Ba2CoWO6 (space group Fm-3m)
functional: PBEsol+U+V
mean linear-response U: 7.91 eV
linear-response inter-site V averaged over the ligands: 1.03 eV

CsCoCl3 (space group Pm-3m), element: Co
functional: PBEsol+U+V
mean linear-response U: 6.51 eV
linear-response inter-site V averaged over the ligands: 0.38 eV
fraction of d character at the top of the valence band in PBEsol+U+V: 1 %

orthorhombic CrCs2I4 (space group Cmce, No. 64), element: Cr
functional: PBEsol+U+V
mean linear-response U: 5.92 eV
linear-response inter-site V averaged over the ligands: 0.13 eV
fraction of d character at the top of the valence band in PBEsol+U+V: 5 %

MnMoBr4 (space group P-42c), element: Mo
functional: PBEsol+U+V
mean linear-response U: 3.75 eV
linear-response inter-site V averaged over the ligands: 0.06 eV
fraction of d character at the top of the valence band in PBEsol+U+V: 26 %

rhombohedral Ni3Hg2F12 (space group R-3, No. 148), element: Ni
functional: PBEsol+U+V
mean linear-response U: 8.61 eV
linear-response inter-site V averaged over the ligands: 1.25 eV
fraction of d character at the top of the valence band in PBEsol+U+V: 10 %

rhombohedral HfNiF6 (space group R-3, No. 148), element: Ni
functional: PBEsol+U+V
mean linear-response U: 8.15 eV
linear-response inter-site V averaged over the ligands: 1.15 eV
fraction of d character at the top of the valence band in PBEsol+U+V: 18 %

trigonal Fe4BaRaO8 (space group P312, No. 149), element: Fe
functional: PBEsol+U+V
mean linear-response U: 6.35 eV
linear-response inter-site V averaged over the ligands: 1.55 eV
fraction of d character at the top of the valence band in PBEsol+U+V: 13 %

tetragonal VPtO4 (space group I41md, No. 109), element: V
functional: PBEsol+U+V
mean linear-response U: 7.00 eV
linear-response inter-site V averaged over the ligands: 1.37 eV
fraction of d character at the top of the valence band in PBEsol+U+V: 19 %

orthorhombic Tc2LaKO6 (space group Pmma, No. 51), element: Tc
functional: PBEsol+U+V
mean linear-response U: 4.98 eV
linear-response inter-site V averaged over the ligands: 1.23 eV
fraction of d character at the top of the valence band in PBEsol+U+V: 35 %

hexagonal VLiO2 (space group P63mc, No. 186), element: V
functional: PBEsol+U+V
mean linear-response U: 5.71 eV
linear-response inter-site V averaged over the ligands: 0.93 eV
fraction of d character at the top of the valence band in PBEsol+U+V: 46 %

orthorhombic ReCaO3 (space group Pnma, No. 62), element: Re
functional: PBEsol+U+V
mean linear-response U: 4.22 eV
linear-response inter-site V averaged over the ligands: 1.18 eV
fraction of d character at the top of the valence band in PBEsol+U+V: 45 %

monoclinic VFeF6 (space group P21/c, No. 14), element: Fe
functional: PBEsol+U+V
mean linear-response U: 5.83 eV
linear-response inter-site V averaged over the ligands: 1.29 eV
fraction of d character at the top of the valence band in PBEsol+U+V: 62 %

Fe2ReO6 (space group P42/mnm), element: Fe
functional: PBEsol+U+V
mean linear-response U: 6.59 eV
linear-response inter-site V averaged over the ligands: 1.31 eV
fraction of d character at the top of the valence band in PBEsol+U+V: 43 %

rhombohedral MoGa3O6 (space group R-3, No. 148), element: Mo
functional: PBEsol+U+V
mean linear-response U: 4.51 eV
linear-response inter-site V averaged over the ligands: 0.89 eV
fraction of d character at the top of the valence band in PBEsol+U+V: 54 %

orthorhombic V3K2SbO10 (space group Pna21, No. 33), element: V
functional: PBEsol+U+V
mean linear-response U: 6.59 eV
linear-response inter-site V averaged over the ligands: 1.57 eV
fraction of d character at the top of the valence band in PBEsol+U+V: 39 %

CsNiO2 (space group C2/c), element: Ni
functional: PBEsol+U+V
mean linear-response U: 8.94 eV
linear-response inter-site V averaged over the ligands: 1.23 eV
fraction of d character at the top of the valence band in PBEsol+U+V: 5 %

orthorhombic CoYO3 (space group Pnma, No. 62), element: Co
functional: PBEsol+U+V
mean linear-response U: 8.56 eV
linear-response inter-site V averaged over the ligands: 1.18 eV
fraction of d character at the top of the valence band in PBEsol+U+V: 8 %

monoclinic TcFe2MnO6 (space group Pc, No. 7), element: Tc
functional: PBEsol+U+V
mean linear-response U: 4.85 eV
linear-response inter-site V averaged over the ligands: 1.15 eV
fraction of d character at the top of the valence band in PBEsol+U+V: 32 %

cubic CoK3F6 (space group Fm-3m, No. 225), element: Co
functional: PBEsol+U+V
mean linear-response U: 7.76 eV
linear-response inter-site V averaged over the ligands: 1.95 eV
fraction of d character at the top of the valence band in PBEsol+U+V: 20 %

SrCoMnThO6 (space group P-1), element: Co
functional: PBEsol+U+V
mean linear-response U: 8.35 eV
linear-response inter-site V averaged over the ligands: 0.97 eV
fraction of d character at the top of the valence band in PBEsol+U+V: 12 %

orthorhombic Fe2Sr3O5 (space group Immm, No. 71), element: Fe
functional: PBEsol+U+V
mean linear-response U: 7.05 eV
linear-response inter-site V averaged over the ligands: 1.15 eV
fraction of d character at the top of the valence band in PBEsol+U+V: 22 %

monoclinic AlCoCsF6 (space group C2/m, No. 12), element: Co
functional: PBEsol+U+V
mean linear-response U: 7.20 eV
linear-response inter-site V averaged over the ligands: 1.21 eV
fraction of d character at the top of the valence band in PBEsol+U+V: 45 %

tetragonal Ni4CoO8P (space group I-4m2, No. 119), element: Co
functional: PBEsol+U+V
mean linear-response U: 6.96 eV
linear-response inter-site V averaged over the ligands: 1.31 eV
fraction of d character at the top of the valence band in PBEsol+U+V: 18 %

monoclinic MnBeCl4 (space group Pc, No. 7), element: Mn
functional: PBEsol+U+V
mean linear-response U: 5.00 eV
linear-response inter-site V averaged over the ligands: 0.13 eV
fraction of d character at the top of the valence band in PBEsol+U+V: 8 %